DFT results

At the PBE0@PBE level, ordered AlSe0.5S0.5 [#187] (on the lattice of Ga2SeS) shows a calculated Eg^dir of 3.582 eV. At the RPBE level, V2RuFe [#123] (-1.6% biaxial strain in the (100) plane) shows a net spin moment of 0.3 μB per atom. At the DFT (LDA) level, ErZnPb [#216] (-1.5% biaxial strain in the (001) plane) (remark: not the ground state) shows a calculated Eg of 0.0 eV. According to EAM (force field), TiMo [#65] (+1% uniaxial strain along [001]) (remark: doubtful: it relaxed to a cell whose proportions differ from the given one's by over 8%) has a cell volume per atom of 17 Å^3/atom. According to DFT-PBE, FeCo3S8 [#148] has a cell volume per atom of 14 Å^3/atom. According to HSE06@PBE, HfZr3O8 [Amm2] (+2.25% uniaxial strain along [010]) has a calculated Eg of 6.0 eV. At the DFT-HSE06 level, Ca2Cr2O5 [#55] (+1% biaxial strain in the (001) plane) (remark: not the ground state) shows a calculated Eg of 1.7 eV. At the DFT-PBEsol level, CrTi5ZrN7 [#107] (+3.6% shear strain between [001] and [100]) shows a density of states within about 0.4 eV of the Fermi energy of 0.415 states/eV per atom, a spin polarisation in the vicinity of the Fermi level of 1.40 %, a max. atomic spin moment ms of 1.872 μ_B, a total energy per atom referenced to zero strain of 5.504 meV atom⁻¹ and a shear component of the stress tensor of 5.071 GPa.